With r2SCAN meta-GGA, we obtain for TaV2Mo8 (space group C2/m, No. 12) a color coordinate L* of 81, a CIELAB a* of 0.00, a yellowness (b*) of 1 and a chroma C* of 1.
With r2SCAN meta-GGA, we obtain for Sc5TiRu6 (space group Cmmm) a color coordinate L* of 73, a CIELAB a* of -3, a yellowness (b*) of -2 and a chroma C* of 4.